Simulation summary

Compound	Symmetry	Functional	Principal component of the electric field gradient at the tin site [×10²¹ V/m²]	tin electric field gradient (EFG) asymmetry parameter
SnGaCoLa2	P4/mmm, #123	r²SCAN	-10.0	0.00